First-principles data

AlN by HSE06 → calculated smallest direct gap 5.410 eV [experimental value: band gap 6.2 eV (2H, direct)]
triclinic Ag2CO3 (No. 2) by PBE → me* 0.79 m_0
tetragonal Cd2SSe (No. 115), +3% equibiaxial strain in (001) by PBEsol → εzz (z normal to the (001) plane) -4.579 %
OsSe2 (Pa-3) by PBE → lowest Γ-point phonon frequency excluding acoustic modes (imaginary reported as negative) 116.2 cm⁻¹